Computed values

Within r2SCAN, ScZrZn2 [P4/mmm, no. 123] is found to have a volume-normalized absorption cross section of a small nanosphere in water (400–700 nm) of 14 μm²/μm³ and a volume-normalized absorption cross section of a small nanosphere in water (700–1350 nm) of 4.6 μm²/μm³.